formula, space group, case, method, remark, result
4H-SiC, #186, "B-for-Si substitution paired with a Ga-for-Si substitution, 4H polytype, charge -1, spin 1/2, on the hexagonal site of Si and the hexagonal site of Si, about C1 symmetry, nucleus: C with 4 Si at 1.88 to 1.89 Å, 2.96 Å from the atom with the most spin", PBEsol on HSE06 geometries, -, isotropic ¹³C hyperfine coupling a 5.15 MHz; axial ¹³C hyperfine coupling b (A∥ = a + 2b) 6.20 MHz; net spin on the atom (in its Voronoi cell) 0.056 electrons
C, #227, "substitutional Al dopant paired with a substitutional B dopant, charge +1, spin 1/2, about Cs symmetry, nucleus: C with 3 C at 1.50 Å and 1 Al at 1.84 Å, with the most spin", HSE, probably depends on the cell's size, isotropic ¹³C hyperfine coupling a 31.5 MHz; axial ¹³C hyperfine coupling b (A∥ = a + 2b) 29.5 MHz; net spin on the atom (in its Voronoi cell) 0.236 electrons; net s spin on the atom (in its PAW sphere) 0.009 electrons; net p spin on the atom (in its PAW sphere) 0.158 electrons